DFT results

When the gas-phase reaction MoBr3 → MoBr2 + Br is calculated with ωB97M-V//PBE0-D3(BJ), the BDE at 298 K is 307.6 kJ mol⁻¹, the G(products) − G(reactants) at 298 K and 1 bar is 267 kJ mol⁻¹, the G(products) − G(reactants) at 500 K and 1 bar is 237 kJ mol⁻¹ and the G(products) − G(reactants) at 700 K and 1 bar is 208 kJ mol⁻¹.
We ran ωB97M(2)//PBE0-D3(BJ) on the gas-phase reaction Zr(OMe)4 → Zr(OMe)3 + OMe (remark: not checked against measurements) and found that its BDE at 298 K is 467.3 kJ mol⁻¹.
When the gas-phase reaction BH3 → BH2 + H is calculated with ωB97M(2)//PBE0-D3(BJ) (remark: not checked against measurements), the BDE at 298 K is 441.0 kJ mol⁻¹.
We ran CCSD(T)//PBE0-D3(BJ) on the gas-phase reaction MoF(OH)4 → Mo(OH)4 + F and found that its BDE at 298 K is 446.9 kJ mol⁻¹.
When the gas-phase reaction BH2(CF3) → BH(CF3) + H is calculated with PBE0-D3(BJ) (remark: not checked against measurements), the BDE at 298 K is 430.6 kJ mol⁻¹ and the ΔS(298 K, 1 bar) for the reaction is 119 J/(mol K).
We ran CCSD(T)//PBE0-D3(BJ) on the gas-phase reaction GaMe2I → GaMe2 + I (remark: not checked against measurements) and found that its BDE at 298 K is 334.1 kJ mol⁻¹.
When the gas-phase reaction AsMe2(OSiMe3) → AsMe2 + OSiMe3 is calculated with ωB97M-V//PBE0-D3(BJ) (remark: not checked against measurements), the BDE at 298 K is 362.0 kJ mol⁻¹, the G(products) − G(reactants) at 298 K and 1 bar is 310 kJ mol⁻¹, the G(products) − G(reactants) at 500 K and 1 bar is 273 kJ mol⁻¹ and the G(products) − G(reactants) at 700 K and 1 bar is 236 kJ mol⁻¹.
We ran PBE0-D3(BJ) on the gas-phase reaction Hf(NMe2)4(PH3) → Hf(NMe2)4 + PH3 (remark: not checked against measurements) and found that its BDE at 298 K is 20.4 kJ mol⁻¹ and its ΔS(298 K, 1 bar) for the reaction is 155 J/(mol K).
When the gas-phase reaction GaCl2(OSiH3) → GaCl(OSiH3) + Cl is calculated with r2SCAN-D4//PBE0-D3(BJ) (remark: not checked against measurements), the BDE at 298 K is 401.3 kJ mol⁻¹.
When the gas-phase reaction MoCl5(NHtBu) → MoCl5 + NHtBu is calculated with ωB97M(2)//PBE0-D3(BJ) (remark: not checked against measurements), the BDE at 298 K is 164.7 kJ mol⁻¹.
We ran ωB97M(2)//PBE0-D3(BJ) on the gas-phase reaction RuCpH(CO)2 → RuCpH(CO) + CO (remark: this method missed its lab check) and found that its BDE at 298 K is 248.0 kJ mol⁻¹.
We ran r2SCAN-D4//PBE0-D3(BJ) on the gas-phase reaction Zr(OMe)3(OSiMe3) → Zr(OMe)3 + OSiMe3 (remark: not checked against measurements) and found that its BDE at 298 K is 523.7 kJ mol⁻¹.
When the gas-phase reaction GeMe3Et → GeMe3 + Et is calculated with CCSD(T)//PBE0-D3(BJ), the BDE at 298 K is 326.3 kJ mol⁻¹.
We ran CCSD(T)//PBE0-D3(BJ) on the gas-phase reaction TaF4(NEtMe) → TaF3(NEtMe) + F and found that its BDE at 298 K is 592.6 kJ mol⁻¹.
When the gas-phase reaction InCl(NMe2)2 → In(NMe2)2 + Cl is calculated with PBE0-D3(BJ) (remark: not checked against measurements; a structure keeps a stray imaginary mode), the BDE at 298 K is 380.8 kJ mol⁻¹ and the ΔS(298 K, 1 bar) for the reaction is 128 J/(mol K).
When the gas-phase reaction MoO2(NEt2)2 → MoO2(NEt2) + NEt2 is calculated with PBE0-D3(BJ) (remark: not checked against measurements), the BDE at 298 K is 318.8 kJ mol⁻¹ and the ΔS(298 K, 1 bar) for the reaction is 211 J/(mol K).